DFT results

| crystal | symmetry | functional | r²SCAN energy gap with spin-orbit interaction [eV] |
|---|---|---|---|
| monoclinic AcH(CN₂) | #11 | r2SCAN + spin-orbit coupling | 3.89 |